First-principles data

4H-SiC, Re-for-Si substitution, at a cubic (k) Si lattice site, total spin moment 2 μB in the +1 charge state and 1 μB in the 0 charge state by r2SCAN (remark: such barriers missed their lab check, and real ones can be far lower) => height of the crossing point above the initial-state minimum in the configuration coordinate diagram, electron capture at q = +1 0.74 eV, Marcus barrier for electron capture in charge state +1 0.42 eV, classical hole-capture energy barrier from the crossing of the configuration-coordinate curves, initial charge 0 1.59 eV, Marcus barrier height for hole trapping at the defect with charge 0 1.95 eV
amorphous In-Zn mixed oxide with a molar In-to-Zn ratio of 2:1, O atom (bonded to 4 In; 3.51 Å from the defect) at interstitial H (charge +1; as a hydroxyl; nearest metals Zn at 2.4 Å, Zn at 2.5 Å, In at 2.6 Å, In at 2.7 Å and In at 2.9 Å) by HSE06 on r2SCAN geometries (remark: such values missed their lab check; a learned potential made the glass) => ¹⁷O NMR quadrupolar coupling parameter C_Q -2.32 MHz
gas-phase reaction In(allyl) → In + allyl by CCSD(T)//ωB97X-D3(BJ) (remark: not checked against measurements; a structure keeps a stray imaginary mode) => BDE at 0 K 1.91 eV
Mo3Al (space group Pm-3n, cubic), freestanding 0.75 nm thick membrane with (111) surface orientation, made, 11 atomic layers thick, Al-terminated top and bottom, current in the [10-1] direction at 300 K by RPBE on rescaled r2SCAN geometries (remark: not checked against measurements) => Sharvin conductance per unit width with EF shifted by -0.2 eV 2.69 G₀/nm, Sharvin conductance per unit width with EF shifted by -0.1 eV 2.26 G₀/nm, Sharvin conductance per unit width with EF shifted by +0.1 eV 3.08 G₀/nm, Sharvin conductance per unit width with EF shifted by +0.2 eV 2.69 G₀/nm
gas-phase dissociative ionization e⁻ + ZrCl4(OMe2) → ZrCl4⁺ + Me2O + 2 e⁻ by ωB97M-V//ωB97X-D3(BJ) (remark: not checked against measurements) => thermochemical onset at 0 K 12.06 eV
single gas-phase pair of neutral C and Tc atoms, lowest electronic state identified by scalar-relativistic r2SCAN => relative energy E_rel of the second-lowest vs. the lowest electronic configuration found at 0.15 Å 0.60 eV, relative energy E_rel of the second-lowest vs. the lowest electronic configuration found at 0.2 Å 0.79 eV, relative energy E_rel of the second-lowest vs. the lowest electronic configuration found at 0.8 Å 0.28 eV, relative energy E_rel of the second-lowest vs. the lowest electronic configuration found at 1 Å 0.73 eV, relative energy E_rel of the second-lowest vs. the lowest electronic configuration found at 1.1 Å 0.01 eV, relative energy E_rel of the second-lowest vs. the lowest electronic configuration found at 1.2 Å 0.06 eV
the gas-phase dissociative ionization e⁻ + AsMe2Ph → AsMe2⁺ + Ph + 2 e⁻ by B2GP-PLYP-D3(BJ)//ωB97X-D3(BJ) (remark: not checked against measurements) => thermochemical onset at 0 K 11.10 eV
Si•(O₂Si) dangling bond near the Si(001)/SiO2 boundary in interface model 2, 0.9 Å into the amorphous SiO2 from interface 1, total charge 0, reaction: Si-H + HF → Si-F + H2 by RPBE (remark: one path at one site in one model; the reactants have a lower arrangement; not checked against measurements) => E_rel of the initial state (ref. charge-neutral passivated site alone and free HF) 0.34 eV
amorphous In-Ga-Zn oxide (In:Ga:Zn = 4:2:3), defect-free by LAK on r2SCAN geometries (remark: such values missed their lab check; a learned potential made the glass) => mean size of the quadrupole coupling C_Q of ⁶⁷Zn (highest of 6 quenched samples) 24.3 MHz, scatter (1σ) of the mean size of the quadrupole coupling C_Q of ⁶⁷Zn (over 6 quenched samples) 1.9 MHz, mean size of the quadrupole coupling C_Q of ⁷¹Ga (mean over 6 quenched samples) 15.5 MHz, mean size of the quadrupole coupling C_Q of ⁷¹Ga (lowest of 6 quenched samples) 13.9 MHz, mean size of the quadrupole coupling C_Q of ⁷¹Ga (highest of 6 quenched samples) 17.7 MHz, scatter (1σ) of the mean size of the quadrupole coupling C_Q of ⁷¹Ga (over 6 quenched samples) 1.3 MHz
Si3N4 glass, one Ne atom, guest at the saddle point in one glass model's migration bottleneck, inside a ring with 5 Si and 5 N members, centred 1.18 Å from the nearest atom before gas insertion, tightest contact Ne to N 2.20 Å by r2SCAN+rVV10 (remark: a learned potential made the glass; bonds of the glass change) => highest harmonic frequency of the guest (host atoms fixed) 470 1/cm, 2nd highest harmonic vibrational wavenumber of the guest in the rigid glass 360 1/cm
isolated slab of 8 cation layers cleaved from bulk Fm-3m fluorite CeO2 parallel to (110), exchange of one O for 2 Cl on both faces, 1 per face per 42 Å² cell by r2SCAN+rVV10 (remark: not checked against measurements) => average net cation charge from Bader analysis in cation layer 1 from the surface, mean of both surfaces 2.33 e, average net cation charge from Bader analysis in cation layer 2 from the surface, mean of both surfaces 2.38 e, average net cation charge from Bader analysis in cation layer 3 from the surface, mean of both surfaces 2.39 e, average net cation charge from Bader analysis in cation layer 4 from the surface, mean of both surfaces 2.38 e
cleavage of the WHF2–F bond in gas-phase WHF3 by ωB97M-V//ωB97X-D3(BJ) (remark: not checked against measurements; a ground state's spin is unsure) => BDE at 0 K 5.60 eV
ZnO (space group P6_3mc, hexagonal), silver on the zinc site at the (10-10) inversion domain boundary (IDB*), net charge -1 e by r2SCAN => silver Bader net charge at the nearest site to the fault plane 0.54 e, d_min(Ag–X) at the site nearest the fault plane, X = any neighboring atom 2.207 angstrom, Q_Bader(Ag), far from the fault 0.55 e, shortest interatomic distance to Ag at a site far from the fault 2.284 angstrom
Co (space group Fm-3m), free-standing 0.59 nm diameter [100] nanowire, 9 atoms per repeat, 300 K, current along the wire by r2SCAN on rescaled PBEsol geometries (remark: not checked against measurements; another spin state competes) => conductance in the ballistic limit (Fermi energy shifted by -0.2 eV) 4.80 G₀, conductance in the ballistic limit (Fermi energy shifted by -0.1 eV) 4.84 G₀, conductance in the ballistic limit (Fermi energy shifted by +0.1 eV) 4.78 G₀, conductance in the ballistic limit (Fermi energy shifted by +0.2 eV) 5.41 G₀
c-Si, S-N pair (S_Si–N_i), overall spin moment 0 μB when the defect charge is +1, 1 μB when it is 0 by HISS (remark: depends on the cell's size; such values missed their lab check) => 0 K emission peak width (FWHM) for capture of a VBM hole by the 0 charge state 0.07 eV
the gas-phase dissociative electron attachment e⁻ + SiHI → SiH + I⁻ by ωB97M-V//ωB97X-D3(BJ) (remark: not checked against measurements) => thermochemical onset at 0 K 0.06 eV
monoclinic Ga2O3, Ni-for-Ga substitution, charge 0, spin 1/2, on the Ga site with 6 O at a mean 2.00 Å, about C1 symmetry, nucleus: Ga with 6 O at 1.90 to 2.12 Å, 3.04 Å from the atom with the most spin by r2SCAN on HSE06 geometries => ⁶⁹Ga quadrupolar coupling constant CQ 13.2 MHz, Voronoi spin population of the atom 0.001 electrons
F-atom loss on electron ionization of gaseous SOF (products: SO⁺ + F + 2 e⁻) by ωB97M-V//ωB97X-D3(BJ) (remark: not checked against measurements) => thermochemical onset at 0 K 14.01 eV
CdCl2-type NiCl2 by rev-vdW-DF2 (remark: not checked against measurements; open d shells are described poorly without a U) => heat of formation at 298 K from solid nickel and Cl2 gas at 1 bar, with harmonic phonons -0.763 eV/atom
molecular O2 at an interstitial site in a-InGaZnO4 generated with a cooling rate of 270 K/ps, next to a void, where at charge 0 it settles as molecular O2 in the triplet state, one O lacking metal bonds and the other forming a 2.59 Å bond to In by DD-PBE0 (remark: a learned potential made the glass; not checked against measurements, and a related check on crystals missed; one site in one model) => defect correlation energy U_eff 0.99 eV
(201) surface of antipolar orthorhombic (Pbca) ZrO2, long axis a, with water at a chemical potential of -1.5 eV from a free molecule's energy at 0 K, lowest termination found by r2SCAN+rVV10 (remark: this method missed its lab check) => surface energy 1.60 J/m²
4H-SiC (P63mc) with As on 1.56% of the C sites (7.6×10²⁰ cm⁻³), periodic array of neutral dopants, site beside 4 Si (hexagonal), at the undoped r2SCAN lattice, site symmetry 3m, no spin-orbit coupling by LAK on r2SCAN geometries (remark: not checked against measurements; another form is close in energy, and other methods may prefer it) => free electrons per dopant 1
gaseous WI6, name: tungsten hexaiodide by PBE0-D3(BJ)//ωB97X-D3(BJ) (remark: not checked against measurements; the neutral has a lower form; probably a little low, as the bonds to iodine come out too short) => EA_vert 3.94 eV
a 4-layer stack of BN in Ab Ca Ac Ca stacking, sites lettered from the bottom, anions in capitals by optB86b-vdW (remark: not checked against measurements) => vdW gap d_vdW between layers 1 and 2 from the bottom (atomic plane to atomic plane) 3.255 angstrom, vdW gap d_vdW between layers 2 and 3 from the bottom (atomic plane to atomic plane) 3.260 angstrom, vdW gap d_vdW between layers 3 and 4 from the bottom (atomic plane to atomic plane) 3.271 angstrom
initially bare amorphous Al2O3, after adsorbing 0.9 HCl per nm², reaction HCl(g) → HCl(surface, split or whole), 1.11 nm² cell by HSE06//r2SCAN+rVV10 (remark: not checked against measurements; a rebuilt layer, which a real surface needn't reach; one patch of a glass that a learned potential made) => coverage-averaged reaction energy, 0 → this coverage -2.33 eV
O(ads) on amorphous Ta2O5, OH coverage 4.7 groups/nm², coverage of 0.79 × 10¹⁴ cm⁻² by r2SCAN+rVV10 (remark: one small patch, and a learned potential made the glass; the surface is metastable, as it has a lower form; a bond of the surface opens) => length of the shortest adsorbate-to-surface O-Ta bond 1.94 angstrom, shortest interfacial O–O bond (adsorbate–surface) 1.47 angstrom
GaN (P63mc) with Mg on 2.78% of the Ga sites (1.2×10²¹ cm⁻³), periodic array of neutral dopants, at the undoped r2SCAN lattice, no spin-orbit coupling by HSE06 on r2SCAN geometries (remark: not checked against measurements) => band velocity at the Fermi surface normalized to the undoped band's (corrected for the dopant array's band folding) 0.99, band-unfolding weight on the Fermi surface 83 %, magnesium admixture in the band at the Fermi energy 0.8 %, projected weight of the undoped band on the atom to be replaced, at the Fermi surface 0.6 %
Ba-alloyed SrTiO3 perovskite with 4 Ba on the Sr sublattice per 8 formula units, one quasi-random cell, (001) film clamped to the lattice of SrRuO3, space group P42mc, pseudocubic axes a ≤ b, single domain at 0 K and fixed strain by PBEsol (remark: the same calculation in r2SCAN+rVV10 missed its lab check; for one orientation of the dopants; the cell is polar, so this may be a frozen ferroelectric's response; r2SCAN+rVV10 missed a lab check of how strain shifts anatase's soft mode; omits the quantum motion that keeps real SrTiO3 non-polar) => induced out-of-plane polarisation at a field of 1 MV/cm, in the softer sense 3.72 μC/cm², out-of-plane energy storage density at 1 MV/cm (softer polarity) 1.90 J/cm³
the reaction RuF5* + Si(CH3)3* → RuF4* + SiF(CH3)3* on Ru(0001) by harmonic transition-state theory on r2SCAN+rVV10//rev-vdW-DF2 (remark: the same calculation in rev-vdW-DF2 missed its lab check on barriers; further bonds break past the saddle) => log10 of the reverse rate coefficient in s⁻¹ per surface site at 300 °C, for unit coverages of the reacting species 2.0
N(CH3)2(ads) → CH3NCH2(ads) + H(ads) on Si-terminated tetragonal WSi2(112) by rev-vdW-DF2 (remark: this method missed its lab check) => activation barrier relative to the adsorbed reactant 1.16 eV
Y,Nb-codoped polar orthorhombic ZrO2 (Pca2₁) with 6.25% Y and 6.25% Nb on the cation sites, zero stress, one Zr28Y2Nb2O64 SQS supercell, coherent switching, oxygen moving across the cation planes, Pbcm pathway by LDA (remark: the same calculation in r2SCAN+rVV10 missed its lab check; real films switch at far lower fields) => Ec (intrinsic, max. path slope, forward) 14.3 MV/cm, Ec,int from the path's maximum slope, backward direction 14.5 MV/cm
an O vacancy near the interface of amorphous HfO2 on amorphous InGaZn4O7, 2.9 Å into the amorphous InGaZn4O7 from interface 2, total charge +2, reaction: H in the O vacancy + H on a nearby anion → the vacancy + H2 by HSE06 (remark: one path at one site in one model; not checked against measurements) => reverse barrier 0.09 eV